Calculated properties

(2×1) reconstruction of clean Si(001), band of the bend of GeH bonded to Ge and two Si (2 modes per cell) at the reacting site after the step PH3(g) → PH2* + H* (at the two atoms of one dimer (bare Ge and bare Ge)), in-plane cell area of 2.4 nm² | rev-vdW-DF2 (remark: the product may have lower forms) | harmonic wavenumber (intensity-weighted mean): 540 cm-1
gaseous TaCl(OH)⁺, triplet, cation of: chloro(hydroxo)tantalum | ωB97X-D3(BJ) | harmonic wavenumber (mode 1 of 6 in ascending order): 110 cm-1 | harmonic wavenumber (mode 2 of 6 in ascending order): 459 cm-1 | harmonic wavenumber (mode 3 of 6 in ascending order): 468 cm-1 | harmonic wavenumber (mode 4 of 6 in ascending order): 509 cm-1 | harmonic wavenumber (mode 5 of 6 in ascending order): 842 cm-1 | harmonic wavenumber (mode 6 of 6 in ascending order): 3850 cm-1
amorphous SiO2 surface carrying 4.1 × 10¹⁴ OH/cm², band of the Si-O stretch of OH bonded to Hf and Si (mixed with the motion of the slab's own bonds; one mode per cell) at the reacting site before the step O-H* + (O)2HfCl2* → (O)3HfCl* + HCl (earlier: HfCl4 binds at O-H and loses Cl as HCl, then the grafted group loses Cl as HCl to another O-H), in-plane cell area of 1.5 nm² | r²SCAN+rVV10 (remark: such values missed their lab check in r2SCAN+rVV10; one small patch, and a learned potential made the glass) | harmonic wavenumber: 811 cm-1
NH2/NH-terminated β-Si3N4(0001) (6.0 NH2 nm⁻², 6.0 NH nm⁻²), band of the symmetric C-H stretch of CH3 bonded to N (4 modes per cell) at the reacting site after the step N-H* + Hf(NMe2)4 → N-Hf(NMe2)3* + HNMe2, in-plane cell area of 1.5 nm² | r²SCAN+rVV10 (remark: such values missed their lab check in r2SCAN+rVV10; the product may have lower forms) | harmonic wavenumber (intensity-weighted mean): 2908 cm-1 | anharmonic wavenumber (Morse estimate): 2776 cm-1 | harmonic wavenumber with D in place of H: 2094 cm-1
wurtzite gallium nitride, Mn(Ga)-H(i) pair, charge 0, C3v symmetry, local vibrational mode: the 3rd highest of 3, mostly of atoms other than the defect's H, in a phonon gap | RPBE at r²SCAN's lattice (remark: its lab check passed, but had no case like this) | harmonic wavenumber: 487 cm-1
4H-silicon carbide, Mg(Si)-C(i) pair, 4H polytype, charge -2, Cs symmetry, local vibrational mode: the 2nd highest of 3, mainly a stretch of Si-C | DFT (r2SCAN) (remark: may lie within the host's longitudinal optical band) | harmonic wavenumber: 975 cm-1 | harmonic wavenumber (¹³C in place of ¹²C at the defect's C): 967 cm-1 | harmonic wavenumber (¹³C in place of ¹²C at a C 1.33 Å from the defect's C): 967 cm-1
sapphire (alumina), C(O)-H(i) pair, charge +1, C1 symmetry, local vibrational mode: the highest of 3, mainly a stretch of C-H | RPBE at r²SCAN's lattice | harmonic wavenumber: 3110 cm-1
hydroxylated m-HfO2(-111) (2.3 terminal OH and 2.3 μ-OH per nm²), band of the antisymmetric C-H stretch of CH2 bonded to C and S (mixed with the antisymmetric C-H stretch of CH3 bonded to C; one mode per cell) at the reacting site after the step OH* + EtSH → SEt* + H2O, in-plane cell area of 1.3 nm² | DFT (PBEsol) (remark: such values missed their lab check in r2SCAN+rVV10; the product may have lower forms) | harmonic wavenumber: 3033 cm-1
zincblende SiGe, F(i)-H(i) pair, an ordered alloy, charge 0, C3v symmetry, local vibrational mode: the 3rd highest of 5, a bend or wag of H across its bonds to Ge and Si, 2-fold degenerate | DFT (r2SCAN) | harmonic wavenumber: 476 cm-1 | harmonic wavenumber (64-site cell, one k-point): 475 cm-1
InGaZnO4 (IGZO) [P2/m], N(O)-Zn(Ga) pair, Ga and Zn ordered in rows, charge +3, C1 symmetry, local vibrational mode: the 3rd highest of 3, mostly of atoms other than the defect's N | HSE06 at r²SCAN's lattice (remark: its lab check passed, but had no case like this; may lie within the host's longitudinal optical band) | harmonic wavenumber: 760 cm-1
BN [F-43m], interstitial H, charge +1, Cs symmetry, local vibrational mode: the 2nd highest of 2, a bend or wag of H across its bond to N | HSE06 at r²SCAN's lattice | harmonic wavenumber: 1535 cm-1
gaseous SbHCl2, name: dichlorohydridoantimony | ωB97X-D3(BJ) | harmonic wavenumber (mode 1 of 6 in ascending order): 129 cm-1 | harmonic wavenumber (mode 2 of 6 in ascending order): 377 cm-1 | harmonic wavenumber (mode 3 of 6 in ascending order): 392 cm-1 | harmonic wavenumber (mode 4 of 6 in ascending order): 656 cm-1 | harmonic wavenumber (mode 5 of 6 in ascending order): 663 cm-1 | harmonic wavenumber (mode 6 of 6 in ascending order): 2005 cm-1